First-principles data

Compound, Case, Functional, Remark, Result
"lone Ag adatom on a suspended 1H-MoS2 sheet, one layer thick, strained 4% in biaxial tension, with two nearest S vacancies on opposite surfaces", transition state for permeation through the layer, r²SCAN+rVV10, -, distance from the sheet's mid-plane 1.49 Å; Bader charge of Ag -0.12 e; Hirshfeld moment of Ag 0.10 μB; net spin moment 3 μB; shortest Ag-Mo distance 2.72 Å; deformation energy of the sheet 2.20 eV
"single Li adatom on suspended graphene with one C vacancy, biaxially stretched by 4%", transition state for permeation through the layer, r²SCAN+rVV10, -, distance from the sheet's mid-plane 0.00 Å; Bader charge of Li 0.83 e; Hirshfeld moment of Li 0.16 μB; net spin moment 3 μB; shortest Li-C distance 1.78 Å; deformation energy of the sheet 0.52 eV
single Ti atom on freestanding monolayer 1H-MoSe2 with one Mo and its six coordinating Se atoms removed, at the minimum-energy position, r²SCAN+rVV10, -, distance from the sheet's mid-plane 0.00 Å; Bader charge of Ti 1.45 e; Hirshfeld moment of Ti 0.03 μB; net spin moment 0 μB; shortest Ti-Se distance 2.52 Å; shortest Ti-Mo distance 2.77 Å
"1T-ZrS2 monolayer, free-standing, with adjacent upper-face and lower-face S vacancies at minimum separation and one Hf atom", transition state for permeation through the layer, r²SCAN+rVV10, -, distance from the sheet's mid-plane 0.43 Å; Bader charge of Hf 1.14 e; Hirshfeld moment of Hf 0.63 μB; net spin moment 0 μB; shortest Hf-S distance 2.44 Å; shortest Hf-Zr distance 2.96 Å
lone W atom on a substrate-free pristine 1T-HfSe2 single layer, where the adatom comes to rest, r²SCAN+rVV10, this method missed its lab check, distance from the sheet's mid-plane 2.14 Å
"1T-HfS2 monolayer, free-standing, with adjacent upper-face and lower-face S vacancies at minimum separation and one Ga atom", where the adatom comes to rest, r²SCAN+rVV10, this method missed its lab check, distance from the sheet's mid-plane 2.38 Å
"one Cr atom on free-standing monolayer 1T-PtS2 with two S vacancies, one in each face and as close as they can be", at the transition state for passing through, r²SCAN+rVV10, "the highest hop lies on one face, not in the crossing", distance from the sheet's mid-plane 1.60 Å; Bader charge of Cr 1.00 e; Hirshfeld moment of Cr 4.07 μB; net spin moment 4 μB; shortest Cr-Pt distance 2.44 Å; deformation energy of the sheet 1.05 eV
one Bi adatom on unsupported monolayer 1H-MoS2 with both S sites of one vertical column occupied by O, where the adatom comes to rest, r²SCAN+rVV10, this method missed its lab check, distance from the sheet's mid-plane 4.05 Å
one Au atom adsorbed on free-standing monolayer graphene with a pentagon-heptagon grain boundary of tilt angle 21.8°, where the adatom comes to rest, r²SCAN+rVV10, this method missed its lab check, distance from the sheet's mid-plane 2.36 Å
lone In atom on a substrate-free pristine 1T-PtSe2 single layer, where the adatom comes to rest, r²SCAN+rVV10, this method missed its lab check, distance from the sheet's mid-plane 3.37 Å
one Ar atom on free-standing monolayer 1H-MoS2 with one Mo vacancy, at the transition state for passing through, r²SCAN+rVV10, -, distance from the sheet's mid-plane 0.01 Å; lateral distance from the defect's centre 0.00 Å; Bader charge of Ar -0.09 e; shortest distance from the guest Ar to the sheet's S 2.87 Å; shortest distance from the guest Ar to the sheet's Mo 3.30 Å; widening of the opening (mean in-plane move of the nearest atoms away from the guest) 0.27 Å
"one Rh atom on free-standing monolayer 1H-MoS2 with two S vacancies, one in each face and as close as they can be, at 4% biaxial tension", at its deepest site, r²SCAN+rVV10, -, distance from the sheet's mid-plane 0.74 Å; Bader charge of Rh -0.57 e; Hirshfeld moment of Rh 0.07 μB; net spin moment 1 μB; shortest Rh-Mo distance 2.36 Å
"1T-PtS2 monolayer, free-standing, with adjacent upper-face and lower-face S vacancies at minimum separation and one Mo atom", transition state for permeation through the layer, r²SCAN+rVV10, -, distance from the sheet's mid-plane 0.30 Å; Bader charge of Mo 1.28 e; Hirshfeld moment of Mo 0.66 μB; net spin moment 0 μB; shortest Mo-S distance 2.31 Å; shortest Mo-Pt distance 2.31 Å
single Sc atom on freestanding monolayer 1H-MoSe2 with one Mo and its six coordinating Se atoms removed, where the adatom comes to rest, r²SCAN+rVV10, this method missed its lab check, distance from the sheet's mid-plane 1.31 Å
"Au/1H-MoS2 free-standing monolayer with one S2 double vacancy, both S atoms of a column removed (one Au atom)", transition state for permeation through the layer, r²SCAN+rVV10, -, distance from the sheet's mid-plane 0.00 Å; Bader charge of Au -0.58 e; Hirshfeld moment of Au 0.12 μB; net spin moment 1 μB; shortest Au-Mo distance 2.45 Å; deformation energy of the sheet 4.82 eV
"one Ni atom on free-standing monolayer 1H-NbS2 with two S vacancies, one in each face and as close as they can be", where it lands, rev-vdW-DF2, the same calculation in r2SCAN+rVV10 missed its lab check, distance from the sheet's mid-plane 1.23 Å
lone Sn atom on a substrate-free pristine 1T-SnS2 single layer, transition state for permeation through the layer, r²SCAN+rVV10, "the highest hop lies on one face, not in the crossing", distance from the sheet's mid-plane 3.11 Å; Bader charge of Sn 1.03 e; Hirshfeld moment of Sn 0.00 μB; net spin moment 0 μB; shortest Sn-S distance 2.48 Å; deformation energy of the sheet 5.27 eV
"one Ru atom on unsupported monolayer h-BN with a hole formed by removing one N and its three neighbours, its 6 rim atoms each bonded to one H", transition state for permeation through the layer, r²SCAN+rVV10, -, distance from the sheet's mid-plane 0.49 Å; Bader charge of Ru 0.05 e; Hirshfeld moment of Ru 0.04 μB; net spin moment 0 μB; shortest Ru-B distance 2.09 Å; shortest Ru-N distance 2.11 Å
one Ag atom on free-standing monolayer 1H-TaS2 with one Ta vacancy, where it lands, rev-vdW-DF2, the same calculation in r2SCAN+rVV10 missed its lab check, distance from the sheet's mid-plane 1.89 Å
"single Ni atom on suspended monolayer h-BN with a B monovacancy, 6% biaxial tension applied", where the adatom comes to rest, r²SCAN+rVV10, this method missed its lab check, distance from the sheet's mid-plane 0.45 Å
single chromium adatom on suspended monolayer MoSe2 (1H polytype) without defects, transition state for permeation through the layer, r²SCAN+rVV10, -, distance from the sheet's mid-plane 0.82 Å; Bader charge of Cr 0.77 e; Hirshfeld moment of Cr 1.89 μB; net spin moment 2 μB; shortest Cr-Se distance 2.29 Å; shortest Cr-Mo distance 2.29 Å
one Na atom on free-standing graphene with a divacancy rebuilt as three pentagons and three heptagons, where it lands, r²SCAN+rVV10, this method missed its lab check, distance from the sheet's mid-plane 2.05 Å
"1T-HfS2 monolayer, free-standing, with adjacent upper-face and lower-face S vacancies at minimum separation and one Fe atom", where the adatom comes to rest, r²SCAN+rVV10, this method missed its lab check, distance from the sheet's mid-plane 1.35 Å
single Fe atom on free-standing monolayer 1H-MoSe2 with a single Mo vacancy, where the adatom comes to rest, r²SCAN+rVV10, this method missed its lab check, distance from the sheet's mid-plane 0.00 Å